Calculated properties

According to DD-RSH-CAM, substitutional lanthanum on the carbon site in orthorhombic Si2CN4 (silicon carbodiimide nitride) (Aea2) has a distance from the La atom to its nearest neighbour, N (charge -1) of 2.06 Å, a displacement of the La atom from the lattice site (charge -1) of 1.70 Å, a distance from the La atom to its nearest neighbour, N (charge -2) of 2.10 Å and a displacement of the La atom from the lattice site (charge -2) of 1.79 Å.
According to binary-encounter-Bethe (BEB) theory on G0W0 levels//ωB97X-D3(BJ), gaseous ZnMe(Me-amd) (name: (N,N'-dimethylacetamidinato)(methyl)zinc) (remark: this method missed its lab check) has a peak total electron-impact ionization cross section of 21.5 Å².